DFT results

At the DFT-r2SCAN level, SbCrO3 [P4mm] (at 6 GPa) shows a calculated energy gap of 0.0 eV.

At the DFT-PBEsol level, orthorhombic MgY₂NiLi [Cmmm] shows a formation enthalpy of -0.2 eV/atom.